Computed values

HSE06 on r²SCAN geometries run on amorphous ternary oxide containing indium and gallium in a mole ratio of 1 to 1, O atom (bonded to 1 In and 2 Ga at 1.84 to 2.18 Å), pristine, quenched model 5 (remark: such values missed their lab check; a learned potential made the glass) finished: quadrupole coupling C_Q of ¹⁷O = 5.39 MHz
RPBE run on Ni4 on θ-TaN(0001) terminated by a full NH layer in place of the next N, most stable cluster geometry obtained, surface reaction not included (remark: the same calculation in r2SCAN+rVV10 missed its lab check; rests on an intact structure that is metastable against reacting with the surface; an idealized termination) finished: energy to detach one atom as an isolated adatom = 0.05 eV
DFT (r2SCAN) run on Al2Au in Fm-3m, no. 225, bromine trapped by the aluminum vacancy, Br coordination: 4 Au + 6 Al finished: Bader charge of Br = -0.42 e, Bader volume of Br = 23.4 Å³
RPBE//r²SCAN+rVV10 run on H/Si(100)-(2×1) with H-Si-Si-H dimers, etch step (*Si)2(*SiH)SiH + Br(g) → (*Si)2(*SiH)Si• + HBr(g) (Br• taking H), 1.18 nm² surface cell (remark: r2SCAN+rVV10 missed its lab check on barriers; a barrierless path may exist; a lower path may exist; semilocal DFT tends to lower or remove radicals' barriers; the saddle may be that of another motion) finished: activation barrier (from the start of the path) = 0.02 eV
HSE06 on r²SCAN geometries run on amorphous multicomponent oxide with In, Ga and Zn cations in a mole ratio of 4:1:1, In atom (bonded to 6 O; 3.57 Å from the defect) at an O vacancy holding one H (charge +1; as H on metal; the missing O was bonded to 2 In, 1 Ga and 1 Zn; nearest metals Ga at 1.6 Å, Zn at 2.1 Å, In at 2.4 Å, In at 2.5 Å and Ga at 3.2 Å) (remark: such values missed their lab check, which had only other elements; a learned potential made the glass) finished: quadrupole coupling C_Q of ¹¹⁵In = -172 MHz
RPBE//r²SCAN+rVV10 run on surface obtained from bare rutile GeO2(110) by removing 3.7 O per nm² and incorporating 2 F for every O lost, removal of one surface atom as GeF4(g), 1.07 nm² surface cell (remark: not checked against measurements; an upper bound; sensitive to the slab's thickness) finished: removal energy (at the easiest site found, with any ligands taken from the surface) = 0.87 eV
HSE06 on r²SCAN geometries run on amorphous ternary oxide containing gallium and zinc in a mole ratio of 1 to 5, Zn atom (bonded to 4 O; 2.64 Å from the defect) at interstitial H (charge +1; as a hydroxyl; nearest metals Zn at 2.5 Å, Zn at 2.6 Å, Zn at 2.6 Å, Zn at 2.7 Å and Zn at 2.7 Å) (remark: such values missed their lab check; a learned potential made the glass; includes a lasting rearrangement of the glass) finished: quadrupole coupling C_Q of ⁶⁷Zn = 17.3 MHz
rev-vdW-DF2 run on amorphous InGaZnO4 surface model (OH coverage = 6.9 nm⁻²), band of the antisymmetric Mo-O stretch of O bonded to Mo (one mode per cell) at the reacting site before the step O-MoO2Cl* + H2O → O-MoO2(OH)* + HCl (earlier: MoO2Cl2 binds at O-H and loses Cl as HCl), cell area 1.2 nm² (remark: not checked against measurements; one small patch, and a learned potential made the glass) finished: infrared intensity (per cell, field normal to the surface) = 29 km/mol
hybrid DFT (HSE06) run on wurtzite AlN in P63mc, Hf on Al's site next to Ti on Al's site, charge -1, spin 3/2, about C1 symmetry, nucleus: Al with 4 N at 1.80 to 1.91 Å, 3.2 Å from the atom with the most spin (remark: the ground state is unsure; the isotropic part lacks core polarization) finished: isotropic ²⁷Al hyperfine coupling a = 17.2 MHz, axial ²⁷Al hyperfine coupling b (A∥ = a + 2b) = 1.03 MHz
hybrid DFT (HSE06) run on Al3InP4 in P-43m, no. 215, Sn on the Al site, ordered alloy finished: distance from the Sn atom to its nearest neighbour, P (charge +1) = 2.50 Å, displacement of the Sn atom from the lattice site (charge +1) = 0.00 Å
DFT (LDA) run on a bilayer of HfSSe (S-Hf-Se from the bottom) on HfS2 in AbC BcA stacking, sites lettered from the bottom, anions in capitals, strained to a common lattice (remark: not checked against measurements) finished: energy relative to AbC AbC stacking = 35.91 meV per unit cell, interlayer spacing between the facing atomic planes = 2.990 Å, electrostatic potential step (vacuum above minus below) = -32.5 mV, interlayer shear mode of rigid layers = 7.5 cm-1, interlayer breathing mode of rigid layers = 29.3 cm-1
a mean-field microkinetic model on rev-vdW-DF2 (worse than guessing on published processes) run on thermal ALD recipe for PtSi (pulse order: Pt(CH2CHCH2)2, Si2H6) on PtSi(011) with Si surface termination (b < a < c cell), doses: 10 Pa for 2 s then 100 Pa for 10 s, with 5 s purges (remark: this model missed its lab check; growth from the precursor alone may be false; the model has no sink for the precursor's carbon, so any that stays limits growth; saturation is unsure, as dense layers rebuild the surface; no growth of PtSi, with solid C favoured; that may be false, as this functional puts deposition too far uphill; not yet steady; a gap in growth may be false, as a full layer can jam in the model) finished: net Pt growth per cycle (300 °C) = 0.00 atoms/nm², net Si growth per cycle (300 °C) = 0.00 atoms/nm²
HSE06 ΔSCF on r²SCAN+rVV10 geometries run on am-HfO2 with a surface OH concentration of 6.7 per nm², C atom (in C2H5Zn; bonded to 2 H, C and Zn) of the adsorbed product of the step O-H* + ZnEt2 → O-ZnEt* + C2H6, surface coverage 0.84 nm⁻² (remark: its lab check passed, but had no case like this; one small patch, and a learned potential made the glass; the product may have lower forms) finished: core-level C 1s binding energy (from the vacuum level of the adsorbate-free surface, calibrated to one measured line) = 288.37 eV
DFT (LDA) run on perovskite LaLuO3, (110) film at -2% biaxial strain, space group Pnma, pseudocubic axes a ≤ b (remark: the same calculation in r2SCAN+rVV10 missed its lab check; r2SCAN+rVV10 missed a lab check of how strain shifts anatase's soft mode) finished: soft-mode frequency along a = 138 cm-1, soft-mode frequency along b = 138 cm-1, soft-mode frequency along c = 93 cm-1, soft-mode share of the ionic permittivity along a = 0.17, soft-mode share of the ionic permittivity along b = 0.17, soft-mode share of the ionic permittivity along c = 0.26
LAK on r²SCAN geometries run on amorphous In-Ga-Zn oxide (In:Ga:Zn = 2:1:2), Zn atom (bonded to 5 O; to 4 O without the defect; 2.69 Å from the defect) at interstitial H (charge -1; as a hydroxyl; nearest metals In at 2.7 Å, Zn at 2.7 Å, Zn at 2.7 Å, Ga at 2.9 Å and Zn at 3.0 Å) (remark: such values missed their lab check; a learned potential made the glass; metals trap two of the electrons, and in HSE06 such forms are almost never as stable as charge +1; includes a lasting rearrangement of the glass) finished: quadrupole coupling C_Q of ⁶⁷Zn = -18.5 MHz
hybrid DFT (HSE06) run on interstitial H near the interface of SiO2 on Si0.5Ge0.5(001) strained to Si, 0.6 Å into the amorphous SiO2 from interface 1, bonded to 2 Si at charge +1, bonded to 1 Si at charge -1, Fermi level at the VBM of Si0.5Ge0.5, against H2 molecules (remark: one site in one model; not checked against measurements) finished: formation energy (charge +1) = 1.11 eV
r²SCAN+rVV10 run on bare Co(0001) slab, surface Co atom (bonded to H and 9 Co, and to Si of the adsorbate; 0.1 Å above the adsorbate-free surface's top heavy atom) beside the adsorbed product of the step SiH2Cl* → SiH2* + Cl* (earlier: SiH2Cl2 dissociates at its bond to Cl), surface coverage 1.19 nm⁻² (remark: the product may have lower forms) finished: bond length Co-H = 1.63 Å, shortest bond length Co-Co = 2.42 Å, longest bond length Co-Co = 2.55 Å, bond length Co-Si (to the adsorbate) = 2.24 Å
G0W0@ωB97X-D3(BJ)//ωB97X-D3(BJ) run on gaseous TiClBr, name: bromochlorotitanium (remark: not checked against measurements) finished: binding energy of occupied level 1 (counted from the highest, with levels of like energy grouped) = 8.6 eV, binding energy of occupied level 2 (counted from the highest, with levels of like energy grouped) = 9.8 eV, binding energy of occupied level 3 (counted from the highest, with levels of like energy grouped) = 11.0 eV, binding energy of occupied level 4 (counted from the highest, with levels of like energy grouped) = 11.6 eV, binding energy of occupied level 5 (counted from the highest, with levels of like energy grouped) = 12.0 eV, binding energy of occupied level 6 (counted from the highest, with levels of like energy grouped) = 13.1 eV
PBE0-D3(BJ)/SMD//B3LYP-D4 run on Ge-Si bond-breaking step in wet etching of SiGe (modeled by the GeH2(SiH3)-SiH3 cluster) by liquid water, model with 4 extra explicit waters, reacting directly in pure water without forming an adduct (remark: this method missed its lab check; a structure keeps a stray imaginary mode; ωB97M-V's barriers for Ge and SiGe are far above those from measured etch rates) finished: Gibbs energy barrier at 25 °C (largest rise from the reactants or any minimum reached first) = 198.0 kJ/mol, log10 of the Eyring rate per bond in s⁻¹ (25 °C, in pure water) = -21.9
harmonic transition-state theory on rev-vdW-DF2 run on the reaction Ir(EtCp)(chd)* → Ir(cyclo[C(CH2CH2)CHCHCHCH])(chd)* + H* on Ir(100), chd: 1,3-cyclohexadiene (remark: this method missed its lab check on barriers; an adsorbed state has a lower form, perhaps behind a barrier) finished: log10 of the forward rate constant in s⁻¹ (200 °C) = 7.8, log10 of the forward rate constant in s⁻¹ (300 °C) = 8.5, log10 of the forward rate constant in s⁻¹ (400 °C) = 9.1
HISS + one-dimensional multiphonon theory with HSE06 coupling run on rhombohedral AlLaO3 in R-3c, no. 167, vanadium on the Al site, spin-polarized, total moment 0 μB at charge state +2 and 1 μB at charge state +1 (remark: the carrier changes its orbital on the way; depends on where the coupling is taken; such values missed their lab check badly, and real capture can be far faster) finished: direct multiphonon capture cross-section at 300 K (hole capture at charge +1) = 2.1e-20 cm²
optB86b-vdW run on ZrSSe (Se/Zr/S, bottom to top) atop monolayer ZrS2, AbC AcB stacking, registry given bottom first, anions in caps, strained to a shared lattice constant a (remark: not checked against measurements) finished: calculated band gap = 0.54 eV
HISS run on O-site F dopant in amorphous InGaZnO (In/Ga/Zn = 2/1/1), O site originally coordinated by Ga (1.84 Å), Zn (1.86 Å) and In (2.14 Å) (remark: a learned potential made the glass; not checked against measurements; one site in one model; includes a lasting rearrangement of the glass) finished: Fermi level, counted upwards from the conduction band minimum, at which the ion takes two electrons and parts into a neutral O vacancy and a distant ion (charge +1) = 0.37 eV
a mean-field microkinetic model on rev-vdW-DF2 (worse than guessing on published processes) run on thermal ALD of Ti5Si3 onto the (0001) surface of Ti5Si3, Si/Ti-terminated, from Ti[N(CH3)2]4, SiH4 and H2 in sequence, doses: 10 Pa for 2 s then 100 Pa for 10 s then 100 Pa for 10 s, with 5 s purges (remark: this model missed its lab check; the model has no sink for the precursor's carbon, so any that stays limits growth; no growth of Ti5Si3; that may be false, as this functional puts deposition too far uphill) finished: net Si growth per cycle (200 °C) = 0.00 atoms/nm², net Ti growth per cycle (200 °C) = 0.00 atoms/nm²
HSE06-D3(BJ)//r²SCAN+rVV10 run on bare anatase TiO2(101), reaction Zr(NMe2)4 → Zr(NMe2)3* + NMe2* (dissociative adsorption), 1.16 nm² supercell finished: calculated gap of the thin slab with its surface states (before the step) = 4.04 eV, highest occupied level of the slab (before the step, relative to vacuum) = -8.58 eV, lowest unoccupied level of the slab (before the step, relative to vacuum) = -4.54 eV, calculated gap of the thin slab with its surface states (with the products adsorbed) = 2.14 eV
HSE06 on r²SCAN geometries run on amorphous ternary oxide containing gallium and zinc in a mole ratio of 2 to 1, Zn atom (bonded to 4 O at 1.93 to 2.03 Å), pristine, quenched model 4 (remark: such values missed their lab check; a learned potential made the glass) finished: quadrupole coupling C_Q of ⁶⁷Zn = -15.1 MHz
r²SCAN on HSE06 geometries run on zincblende GaP in F-43m, no. 216, Zr on the Ga site, charge -1, spin 1, about Td symmetry, nucleus: Zr with 4 P at 2.51 to 2.52 Å, part of the defect and with the most spin finished: net spin on the atom (in its Voronoi cell) = 1.059 electrons
G0W0@ωB97X-D3(BJ)//ωB97X-D3(BJ) run on gaseous Ir(OMe), name: methoxoiridium (remark: not checked against measurements) finished: binding energy of occupied level 13 (counted from the highest, with levels of like energy grouped) = 15.4 eV, binding energy of occupied level 14 (counted from the highest, with levels of like energy grouped) = 15.6 eV, binding energy of occupied level 15 (counted from the highest, with levels of like energy grouped) = 16.0 eV, binding energy of occupied level 16 (counted from the highest, with levels of like energy grouped) = 22.1 eV, binding energy of occupied level 17 (counted from the highest, with levels of like energy grouped) = 30.5 eV
r²SCAN+rVV10 run on clean (110) surface of Ta, reaction SiH3(NiPr2) → SiH3* + NiPr2* (dissociative adsorption), 1.23 nm² surface cell finished: zero-point correction to the activation barrier (from the adsorbed state) = -0.05 eV, zero-point correction to the transition-state energy (relative to the separated reactants) = -0.11 eV, zero-point correction to the adsorption energy before reaction = -0.06 eV
PBEsol + Kubo-Greenwood run on Cu in Fm-3m, no. 225, Br randomly substituted for Cu, concentration of 5.8 per 100 host sites, no thermal vibrations, isotropic average finished: residual resistivity = 50.8 μΩ cm, residual resistivity per defect concentration = 8.8 μΩ cm per % of sites
LAK ΔSCF on r²SCAN geometries run on a-Al2O3 between two TaN(001) contacts (4.8 extra O/nm²), Ta atom (bonded to 1 O at 1.77 Å and 5 N at 2.12 to 2.38 Å; bonded to the added O; in the electrode's outer plane) at interstitial O (2.0 Å into the amorphous Al2O3 from the electrode's outer plane) in a stack (remark: atoms' shifts narrowly missed their lab check; one small model of the interface; the stack has a lower, rebuilt form; includes a wider rearrangement of the stack; atoms move off their sites) finished: core-level Ta 4f binding-energy shift (relative to the same atom without the defect) = -0.09 eV
DFT (LDA) run on an NbOI2-type monolayer of HfOF2, relaxed from a polar start (remark: not checked against measurements; it has no polar well) finished: lattice constant along the metal-oxygen chain axis = 3.919 Å, lattice constant along the halogen-bridged axis = 6.559 Å, thickness between its outer atomic planes = 2.54 Å, metal dimerization (long minus short metal-metal distance across the halogen bridges) = 0.000 Å